Calculated properties

Q: What does r²SCAN+U give for Na2Ti3Cl8 (space group R-3m)?
A: The bulk modulus is 25 GPa.

Task: estimate the r²SCAN result for SnRu4Hf2Ge (space group P4/mmm).
Answer: bulk modulus 224 GPa

Task: estimate the r²SCAN result for CoWSi (space group Pnma).
Answer: bulk modulus 274 GPa

Q: What does r²SCAN+rVV10 give for DyLiTe2 (space group R-3m)?
A: The bulk modulus is 37 GPa.

Task: estimate the r²SCAN result for KCa2Ni2Ru4Si2P4 (space group I4/mmm).
Answer: bulk modulus 83 GPa

Task: estimate the r²SCAN result for Ga2RuCo (space group Fm-3m).
Answer: bulk modulus 186 GPa

Q: What does GGA-PBEsol give for ThY6CaC10 (space group Pm)?
A: The bulk modulus is 101 GPa.

Task: estimate the r²SCAN result for Na8SnO6 (space group R-3).
Answer: bulk modulus 73 GPa